DFT results

extra O atom at an interstitial site near the amorphous Al2O3/amorphous SiO2 interface (5.5 Å into the amorphous Al2O3 from interface 2, bonded to 1 O at charge +2, bonded to 2 Al at charge -2) was studied in HSE06 (remark: one site in one model; a metastable level; includes a wider rearrangement of the stack; the defect moves or rebonds away from this site; not converged with the cell's size; its depth differs with its charge; this method missed its lab check), where its ε(0/-1) − E_VBM, a-Al2O3 equals 2.94 eV, its E_CBM(a-Al2O3) − ε(0/-1) equals 2.50 eV, its ε(0/-1) − E_VBM, a-SiO2 equals 3.43 eV and its E_CBM(a-SiO2) − ε(0/-1) equals 4.05 eV.